DFT results

NaTlPb2Se4 (space group P2/m) by r²SCAN+rVV10 => volume 27 A^3/atom
La2Se2S (space group Cmc21) by r²SCAN+rVV10 => energy above the convex hull 80 meV atom⁻¹, cohesive energy per atom 5.73 eV atom⁻¹, ρ_calc 5.57 g/cm3
TbAgAs2 (space group Pnma) by DFT-r2SCAN => average Bader volume of Tb 16.9 Å3, average Bader volume of Ag 17.8 Å3, average Bader volume of As 24.0 Å3
HfTiAl₄ (space group F4̄3m) by DFT-r2SCAN => shortest Al–Al bond length 2.59 Å, shortest Hf–Al bond length 3.04 Å, shortest Ti–Al bond length 3.04 Å
C₂H₁₀N₂S₄W (space group P2₁2₁2₁) by r²SCAN+rVV10 => binding energy per atom relative to free atoms (SOC included) 3.96 eV atom⁻¹
Bi₂Cu₂InO₄Se₂ (space group I4/mmm) by r²SCAN+rVV10 => partial DOS of Bi 6s states at E_F per eV and Bi atom 0.023, partial DOS of Bi 6p states at E_F per eV and Bi atom 0.024, partial DOS of Cu 3d states at E_F per eV and Cu atom 0.37, partial DOS of In 5s states at E_F per eV and In atom 0.00, partial DOS of In 5p states at E_F per eV and In atom 0.001, partial DOS of O 2p states at E_F per eV and O atom 0.020
YAgZn₂ (space group Cmcm) by DFT-r2SCAN => partial DOS of Y 4d states at E_F per eV and Y atom 1.41, partial DOS of Ag 4d states at E_F per eV and Ag atom 0.053, partial DOS of Zn 3d states at E_F per eV and Zn atom 0.012
Cs2KCa2Br7 (space group I4/mmm) by DFT-HSE06 => calculated bandgap energy 5.4 eV
Pr₂US₅ (space group Pnma) by DFT-r2SCAN => site-projected moment m(U), neglecting 4f moments 1.87 μB
Fe₃Ni₄ (space group Immm) by DFT-r2SCAN => d ln M/d ln V 0.54, bulk modulus B 196 GPa
CsNaSn₂I₆ (space group R3) by r²SCAN+rVV10 => average Bader volume of Cs 42.7 Å3, average Bader volume of Na 11.2 Å3, average Bader volume of Sn 25.3 Å3, average Bader volume of I 54.5 Å3
Sc₂Co₅SiB₂ (space group P4/mbm) by DFT-r2SCAN => enthalpy of formation -0.5 eV atom⁻¹
CuAuSb (space group P4/nmm) by DFT-r2SCAN => N(E_F) 0.39 per eV per atom
La₂Zn (space group Cmcm) by DFT-r2SCAN => partial DOS of La 5d states at E_F per eV and La atom 1.17, partial DOS of La 4f states at E_F per eV and La atom 0.11, partial DOS of Zn 3d states at E_F per eV and Zn atom 0.017
In₄Bi (space group Cmce) by r²SCAN+rVV10 => enthalpy of formation 0.0 eV atom⁻¹
La2Ir4InGa3 (space group P-4m2) by DFT-r2SCAN => enthalpy of formation -0.8 eV atom⁻¹
NiPt3Al2 (space group Cmmm) by DFT-r2SCAN => occupation n_3d per Ni atom 8.9, Ni 3d-band center vs. E_F (occupied states) -1.41 eV, occupation n_5d per Pt atom 9.0, Pt 5d-band center vs. E_F (occupied states) -4.15 eV, occupation n_3p per Al atom 2.2, Al 3p-band center vs. E_F (occupied states) -5.07 eV
Mg₆AuAl₂ (space group P6̄2m) by DFT-r2SCAN => N(E_F) with SOC 0.39 per eV per atom
CdSnGeAsP (space group P1) by DFT-r2SCAN => interband ε_2 at 0.5 eV 0.15, interband ε_2 at 0.75 eV 3.0, interband ε_2 at 1 eV 5.6, interband ε_2 at 1.25 eV 7.1, interband ε_2 at 1.5 eV 7.3, interband ε_2 at 2 eV 15
GeIrTe (space group P21/c) by DFT-r2SCAN => elastic stiffness constant C11 235 GPa, elastic stiffness constant C12 69.8 GPa, elastic stiffness constant C13 72.8 GPa, elastic stiffness constant C22 305 GPa, elastic stiffness constant C23 70.3 GPa, elastic stiffness constant C33 248 GPa
KAsSe₂ (space group Cc) by r²SCAN+rVV10 shifted to the HSE06 gap => refractive index along the b axis at 589 nm 2.55, refractive index at 589 nm for light polarized at 18° to a 2.55, refractive index at 589 nm at 35° to the c axis 2.83
Sc₂AgAl (space group Fm3̄m) by DFT-r2SCAN => average net Bader charge per Sc atom 1.46 e, average net Bader charge per Ag atom -1.48 e, average net Bader charge per Al atom -1.45 e
Ni₂IrSi (space group Fmmm) by DFT-r2SCAN => bare intraband plasma frequency ħω_p 2.91 eV, lowest principal unscreened plasma frequency 2.64 eV, lowest bulk plasmon energy 20.71 eV, percentage of solar radiation absorbed by an opaque slab 40 %, visible light transmittance of a 10 nm film 17 %, hyperbolic bandwidth 0.00 eV
PaPuP₂ (space group R3̄m) by DFT-r2SCAN => average net Bader charge per Pa atom 1.85 e, average net Bader charge per Pu atom 1.46 e, average net Bader charge per P atom -1.65 e